DFT results

Compound	Space group	Theory	Result
Fe3Rh	Fm-3m	revTPSS	ρ 9.19 g/cm^3; DOS at EF 0.54 per eV per atom
Fe3RuS8	R-3	r²SCAN+rVV10	ρ 5.38 g/cm^3; energy above the convex hull of competing phases 18 meV/atom; atomisation energy per atom 4.43 eV per atom